DFT results

Formula; Case; Method; Remark; Result
an isolated pair of neutral Mn and Pd atoms; lowest electronic state found, relative to the separate atoms; scalar-relativistic Hartree-Fock; not checked against measurements; "two-body interaction energy at 0.6 Å separation 1015.3 eV; two-body interaction energy at 0.7 Å separation 555.7 eV; two-body interaction energy at 0.8 Å separation 320.4 eV; two-body interaction energy at 0.9 Å separation 193.8 eV; two-body interaction energy at 1 Å separation 121.5 eV; two-body interaction energy at 1.1 Å separation 78.43 eV"
α-quartz SiO₂; As–vacancy defect pair (AsSi–VO), net spin 1 μB at charge +2 and 0 μB at charge +1, in a metastable form at charge +2; r²SCAN; "one charge would lose its carrier to a band; such values missed their lab check"; "effective phonon energy at charge +2, +2/+1 configuration coordinate 24 meV; Franck–Condon relaxation energy in charge state +1 after a vertical transition from charge state +2 1.30 eV; S (q = +1, from the q = +2 geometry) 34; effective phonon energy at charge +1, +2/+1 configuration coordinate 31 meV; emission FWHM at 0 K for electron capture in charge state +2 0.65 eV"
H2 adsorbed on β-Si3N4(0001) with 6.0 F and 6.0 NH per nm²; coverage 0.67 per nm², intact; r2SCAN+rVV10; -; "net charge of the adsorbed species by Bader partitioning 0.01 e; VL shift upon adsorption -0.01 eV"
non-crystalline InGaZnO₄; "Ga atom (bonded to 4 O; to 5 O without the defect; 3.59 Å from the defect) at an O vacancy holding one H (charge +1; as H on metal; the missing O was bonded to 3 In and 1 Zn; nearest metals Zn at 2.1 Å, In at 2.1 Å, In at 2.6 Å, In at 2.8 Å and Ga at 3.0 Å)"; r²SCAN; "not checked against measurements; a learned potential made the glass; the structure isn't a minimum in HSE06; without the cell's charged background, about 0.2 eV higher per unit of positive charge; with the core hole its sign may differ"; "Ga 1s binding energy shift without final-state effects, relative to the Ga average in the defect-free film 0.25 eV; initial-state gallium 1s core-electron binding energy minus that of the same atom without the defect 0.14 eV"
gaseous PtF3; name: platinum trifluoride; r2SCAN-D4//ωB97X-D3(BJ); "not checked against measurements; a ground state's spin is unsure"; adiabatic ionization energy (AIE) 11.19 eV
the reaction MoF5* + H* → MoF4* + HF* on Si-terminated Mo3Si(110); -; optB88-vdW//rev-vdW-DF2; "this method puts whole depositions too far uphill; a bond is so stretched that an adsorbate may be little more than its pieces"; surface reaction energy ΔE, each adsorbate in its own cell 0.33 eV
non-crystalline Ga₂O₃; "Ga atom (neighbours O at 1.83, 1.86 and 1.91 Å; nearest metal Ga at 3.06 Å; 1.82 Å from the defect) with the most spin in its sphere at an O vacancy (charge +1; the missing O was bonded to 3 Ga; nearest metals Ga at 1.8 Å, Ga at 2.1 Å, Ga at 3.0 Å, Ga at 3.2 Å and Ga at 3.3 Å)"; HSE06 on r2SCAN geometries; "not checked against measurements; a learned potential made the glass; this method's Ga and In couplings were 30 to 70% too small in two measured radicals; the isotropic part lacks core polarization; this form is never the stable one in HSE06"; "isotropic average Tr(A)/3 of the ⁶⁹Ga hyperfine tensor 3434 MHz; principal ⁶⁹Ga hyperfine coupling constant of smallest magnitude 3347 MHz; principal ⁶⁹Ga HFCC (middle in magnitude) 3349 MHz; largest-magnitude principal value of the ⁶⁹Ga hyperfine tensor 3604 MHz"
clean W(110) surface; S atom (bonded to H and C, and to 2 W of the surface) of intact adsorbed EtSH, coverage 0.88 per nm²; r2SCAN ΔSCF on r2SCAN+rVV10 geometries; "not checked against measurements; at best metastable, as a reacted form is lower"; "core-level S 2p3/2 binding-energy shift (relative to S bonded to H and C in gaseous EtSH, after adding the adsorbate-free surface's work function) -0.15 eV; initial-state part of the S 2p3/2 shift (relative to S bonded to H and C in gaseous EtSH, after adding the adsorbate-free surface's work function) 3.17 eV; final-state (screening) part of the S 2p3/2 shift (relative to S bonded to H and C in gaseous EtSH, after adding the adsorbate-free surface's work function) -3.32 eV"
amorphous In-Ga oxide (In:Ga = 1:1); O atom (bonded to 2 In and 1 Ga at 1.85 to 2.13 Å), defect-free, quenched sample 2; LAK on r2SCAN geometries; "such values missed their lab check; a learned potential made the glass"; ¹⁷O C_Q 4.96 MHz
sodium–potassium neutral-atom pair in isolation; lowest electronic state found, spin-unrestricted; scalar-relativistic r2SCAN; -; "total spin squared ⟨S²⟩ at an interatomic distance of 2.6 Å 0.00; total spin squared ⟨S²⟩ at an interatomic distance of 2.8 Å 0.00"
glassy Si₂N₂O; reaction Si-O + HCl → Si-Cl + H-O of one molecule with one Si-O bond, at one 1.63 Å bond picked as typical, with the attacked Si bonded to 2 O and 2 N, and the leaving O to 2 Si at an angle of 135° to the bond; PBE0-D3(BJ) on r2SCAN+rVV10 geometries; "a learned potential made the glass; the molecule splits at another bond first"; theoretical zone-center band gap of the reacted supercell 5.41 eV
O-precovered Ru(0001) (θ_O = 0.25 ML, hcp hollows, 2×2) with F adsorbed at 23.8 atoms/nm²; removal of one surface atom as RuOF4(g), 1.01 nm² cell; RPBE//r2SCAN+rVV10; "not checked against measurements; a rebuilt layer, which a real surface needn't reach; an upper bound"; E_rem, lowest value among the sites found, any ligands sourced from the surface 1.76 eV